DFT results

[SevenNet-0 (machine-learned potential)] Ta6PdPt [Pm-3], -1.6% uniaxial strain along [111]: energy relative to the unstrained cell = 0.970 meV/atom, uniaxial stress, positive in tension = -1.094 GPa
[SevenNet-l3i5 (machine-learned potential)] Rb2ZnSnTe4 [I-42m], -0.5% uniaxial strain along [001]: energy relative to the unstrained cell = 0.104 meV/atom, uniaxial stress, positive in tension = -0.181 GPa
[GGA-PBEsol] HfFeAl5 [P4/mmm], -2.4% biaxial strain in the (110) plane: energy relative to the unstrained cell = 14.43 meV/atom, mean in-plane stress, positive in tension = -6.089 GPa
[r²SCAN] Cu4AgAl5 [P4/mmm], +1.2% uniaxial strain along [110] (remark: doubtful: the cells may differ in a second way, such as a distortion that only some of them made, so their differences needn't come from the stated change): energy relative to the unstrained cell = -1.129 meV/atom, uniaxial stress, positive in tension = -0.539 GPa
[r²SCAN] Sr2NaKCl6 [R3, no. 146], (10-10) biaxial strain, ε = -1.6%: energy relative to the unstrained cell = 1.644 meV/atom, mean in-plane stress, positive in tension = -0.436 GPa
[r²SCAN] wurtzite InP, (10-10) biaxial strain, ε = -2.4%: energy relative to the unstrained cell = 12.47 meV/atom, mean in-plane stress, positive in tension = -3.285 GPa
[optPBE-vdW] Sn2HgZnCu4Se6Te2 [Cm, no. 8], under uniaxial strain of -3% in the [010] direction: energy relative to the unstrained cell = 3.733 meV/atom, uniaxial stress, positive in tension = -1.504 GPa
[PET-OMat-S (machine-learned potential)] zinc-blende CdS [F-43m, no. 216], +3% strain along the [110] axis, no transverse cell relaxation: energy relative to the unstrained cell = 5.907 meV/atom, uniaxial stress, positive in tension = 2.355 GPa
[r²SCAN] InZr3N [Pm-3m, no. 221], under uniaxial strain of -3% in the [001] direction (remark: doubtful): energy relative to the unstrained cell = -1.829 meV/atom
[GGA-PBEsol] wurtzite-derived Mg2PN3, under uniaxial strain of -1.2% in the [010] direction: energy relative to the unstrained cell = 1.020 meV/atom, uniaxial stress, positive in tension = -2.424 GPa
[r²SCAN] In2SbAs [P-4m2, no. 115], +1% strain along the [110] axis, no transverse cell relaxation: energy relative to the unstrained cell = 0.615 meV/atom, uniaxial stress, positive in tension = 0.667 GPa
[PET-OMat-S (machine-learned potential)] Ni3IrTi4 [R-3m, no. 166], (0001) biaxial strain, ε = -1.6%: energy relative to the unstrained cell = 5.499 meV/atom, mean in-plane stress, positive in tension = -3.987 GPa
[GGA-PBEsol] ZnHg2Cd2Se5 [I-4m2, no. 119], under uniaxial strain of -1% in the [001] direction: energy relative to the unstrained cell = 0.248 meV/atom, uniaxial stress, positive in tension = -0.266 GPa
[rigid-ion Morse (force field)] TiO2(B) [C2/m], +1% uniaxial strain along [100] (remark: doubtful: it relaxed to a cell whose proportions differ from the given one's by over 8%): energy relative to the unstrained cell = 0.126 meV/atom, uniaxial stress, positive in tension = 0.377 GPa
[PET-OMat-S (machine-learned potential)] Ga7N2P5 [I-4m2, no. 119], under uniaxial strain of +2.25% in the [001] direction: energy relative to the unstrained cell = 2.930 meV/atom, uniaxial stress, positive in tension = 2.313 GPa
[GFN1-xTB (tight binding)] GaAl5P4As2 [Cm], +2% biaxial strain in the (001) plane, other dimensions held: energy relative to the unstrained cell = 8.006 meV/atom, mean in-plane stress, positive in tension = 2.803 GPa